Computed values

Q: What does PET-OMat-S (machine-learned potential) give for the W-Cu-Al compound WCuAl10 (No. 148)?
A: The formation energy is -0.04 eV per atom.

Task: estimate the DFT-PBEsol result for CrMnPSb (No. 156).
Answer: density of states within about 0.2 eV of the Fermi energy 0.844 states/eV per atom, ⟨vF⟩ 2.561 10⁵ m/s, spin polarization around the Fermi energy 1.87 % and largest atomic spin magnetic moment 2.354 μ_B

Task: estimate the WC result for a sheet of Ga.
Answer: theoretical bandgap energy 0.00 eV

Task: estimate the GFN1-xTB (tight binding) result for GeSi5C6 (P3m1) (-3% uniaxial strain along [11-20]).
Answer: me* 0.65 m₀